DFT results

Calculations on Pb₅Ti₃ in Pmmm, #47 with PET-OMat-S (machine-learned potential) (remark: without LO-TO splitting) yield a maximum zone-center phonon frequency (no LO-TO splitting) of 222 cm⁻¹. With HSE, we obtain for AlCaLaSn in Amm2, #38 (on the lattice of CaLaGaSn) an electronic DOS in a window of about ±0.2 eV centered on the Fermi energy of 0.391 states/eV per atom, a Fermi-surface average of vF of 3.974 10⁵ m/s, a Hill shear modulus of 31.93 GPa, an E_VRH of 79.97 GPa, a νH of 0.252 and a vL (polycrystal) of 4.595 km/s. Calculations on Li₃MgRh₄Zn₄ in Cm, #8 with r²SCAN yield an a-axis lattice constant of 5.932 angstrom, a b-axis length of 8.354 angstrom, a unit-cell parameter c of 6.664 angstrom, a ρ of 7.404 g/cm^3, a mean distance to the closest neighbouring atom of 2.587 angstrom and a conventional unit-cell parameter β of 102.7 °. Calculations on MoTlOCl4 in C2 (+3% uniaxial strain along [001], other dimensions held) with r2SCAN50 yield a highest spin magnetic moment among all atomic sites of 0.947 μ_B.